Mo2TiS6 in Cm, monoclinic by LDA => density of states within about 0.2 eV of the Fermi level 0.372 states/eV per atom
(1 0 0) RhLaNP surface in P4/nmm, tetragonal, t_film = 5.8 Å by PBEsol => density of states within about 0.2 eV of the Fermi level 0.501 states/eV per atom
Ta2AlC in R3m by MS-B86bl => density of states within about 0.2 eV of the Fermi level 0.325 states/eV per atom, mean Fermi velocity 5.796 10⁵ m/s
(0 0 1) CuPd8Ge2 surface in Immm, orthorhombic, t_film = 17.2 Å by HSE06 => density of states within about 0.2 eV of the Fermi level 0.287 states/eV per atom
Pd3Pt4Sb in I4/mmm, tetragonal by r²SCAN => density of states within about 0.2 eV of the Fermi level 0.987 states/eV per atom
CaNiCN, (100) film, about 9 Å thick (on the ordered crystal's own axes), with Sr for the outermost Ca by PBEsol => density of states within about 0.2 eV of the Fermi level 0.472 states/eV per atom
Ca3Ag2Zn in P4/mmm, (110) surface, 10.2 Å film by PBEsol => density of states within about 0.2 eV of the Fermi level 0.819 states/eV per atom
(1 1 0) La2AsTe surface in P4/mmm, tetragonal, t_film = 9.4 Å by HSE03 (remark: doubtful) => density of states within about 0.2 eV of the Fermi level 0.270 states/eV per atom
TiAl in Pmma, (010) surface, 9.7 Å film by HSE06 => density of states within about 0.2 eV of the Fermi level 0.564 states/eV per atom
Sc4FeRh3 in I4/mmm, (100) surface, 6.7 Å film by PBEsol => density of states within about 0.2 eV of the Fermi level 0.876 states/eV per atom, spin polarisation near the Fermi level -31.65 %, largest spin moment on one atom 2.207 μB
(0 0 1) Ag2Pd3Pt surface in P2_1/m, monoclinic, t_film = 8.4 Å by vdW-DF-C09 => density of states within about 0.2 eV of the Fermi level 1.159 states/eV per atom
(1 0 0) AgAuZr2 surface in I4/mmm, tetragonal, t_film = 8.5 Å by r2SCAN+SOC (remark: doubtful) => density of states within about 0.2 eV of the Fermi level 1.223 states/eV per atom
InTi5 in Cmmm, orthorhombic by PBEsol => density of states within about 0.2 eV of the Fermi level 1.344 states/eV per atom, shear modulus (Hill average) 44.65 GPa, Young's modulus (Hill average) 118.7 GPa, Poisson's ratio (Hill average) 0.329, longitudinal speed of sound in a polycrystal 5.556 km/s, transverse speed of sound in a polycrystal 2.804 km/s
Sn2SrGe2 in P-3m1, trigonal by PBEsol => density of states within about 0.2 eV of the Fermi level 0.273 states/eV per atom
ScInO in R-3m, (10-11) surface, 8.9 Å film by HSE06 => density of states within about 0.2 eV of the Fermi level 0.289 states/eV per atom
MgAg3Ga3, (10-11) film, about 13 Å thick (on the ordered crystal's own axes), with Zn for the outermost Ag by SOGGA (remark: doubtful) => density of states within about 0.2 eV of the Fermi level 0.353 states/eV per atom
In5Ir2, (001)-oriented film, with a thickness of about 11 Å by HISS => density of states within about 0.2 eV of the Fermi level 0.279 states/eV per atom
(0 1 0) Zr8N2O surface in C2/m, monoclinic, t_film = 3.8 Å by HSE06 => density of states within about 0.2 eV of the Fermi level 0.590 states/eV per atom
Zn4Ag3Pt, (110)-oriented film, ~8 Å thick, outermost Ag replaced by Au by r²SCAN (remark: doubtful) => density of states within about 0.2 eV of the Fermi level 0.292 states/eV per atom
(0 1 0) SnAg4Pd surface in C2/m, monoclinic, t_film = 8.5 Å by PBEsol => density of states within about 0.2 eV of the Fermi level 0.316 states/eV per atom
(11-20) AlZnSrBa surface in R3m, rhombohedral, t_film = 6.7 Å by HSE12 => density of states within about 0.2 eV of the Fermi level 0.814 states/eV per atom
(1 0 0) ordered Ta0.5Nb2.5W surface in I4/mmm, tetragonal, t_film = 9.1 Å by PBEsol => density of states within about 0.2 eV of the Fermi level 1.009 states/eV per atom
Cu2AlTeSe2 in Cmc21, (100) surface, 17.7 Å film by HSE06 => density of states within about 0.2 eV of the Fermi level 0.460 states/eV per atom
(0001) Ti12Zr6O surface in R-3m, rhombohedral, t_film = 9.6 Å by HISS => density of states within about 0.2 eV of the Fermi level 1.078 states/eV per atom